First-principles data

| Formula | Space group | experiment | Method | Formation enthalpy [eV atom⁻¹] |
|---|---|---|---|---|
| TiGeSb | Pnma, #62 | - | r2SCAN | -0.40 |
| LaBi2SbS6 | P21/m, #11 | - | r2SCAN+rVV10 | -0.93 |
| YCdAsSe | C2/m | - | r2SCAN+rVV10 | -1.23 |
| YPd4Cu6Au2 | Immm, #71 | - | r2SCAN | -0.33 |
| In2Ta3S6 | P-62m, #189 | - | r2SCAN+rVV10 | -1.07 |
| TiB2O5 | Pbcn, #60 | - | r2SCAN | -2.83 |
| Sc5Zr2Ta3Os10 | I4/mmm, #139 | - | r2SCAN | -0.60 |
| 6H hexagonal perovskite rubidium magnesium chloride | - | - | r2SCAN+rVV10 | -2.30 |
| Cu7InAl6O14 | R-3, #148 | - | r2SCAN | -2.12 |
| Zr3Cu3GeSi2 | Fmmm | - | r2SCAN | -0.68 |
| RbBa7Hf8N16 | Amm2, #38 | - | r2SCAN | -1.48 |
| Li2BeS2 | Ibam, #72 | - | r2SCAN | -1.32 |
| Sr3ThAl8 | Pmma | - | r2SCAN | -0.32 |
| Zr5Si3 | I4/mcm, #140 | Zr5Si3 (P63/mcm): formation enthalpy -576 kJ/mol, or -0.746 eV/atom (298 K) | r2SCAN | -0.82 |
| Y2Te2Se | R-3m, #166 | - | r2SCAN | -1.76 |
| monoclinic Gd2MoO6 | - | - | r2SCAN+rVV10 | -3.20 |